Simulation summary

formula  case  theory  remark  C_Q(⁶⁷Zn) [MHz]
amorphous InGaZnO4  Zn atom (bonded to 3 O; to 4 O without the defect; 2.32 Å from the defect) at an O vacancy (charge 0; the missing O was bonded to 1 In, 1 Ga and 1 Zn; nearest metals In at 1.4 Å, Ga at 1.6 Å, Zn at 2.3 Å, Zn at 2.8 Å and Zn at 3.0 Å)  HSE06 on r²SCAN geometries  such values missed their lab check; a learned potential made the glass  50.8